DFT results

At the PBEsol level, the CsCl-type TiZn(110) surface (13.2 Å film) shows a surface energy γ of 2.13 J/m².